Computed values

crystal	system	functional	remark	distance between N and its nearest neighbor O in the +5 charge state [Å]
B-O5Ta2	nitrogen interstitial defect	DD-RSH-CAM	this charge state isn't settled	1.21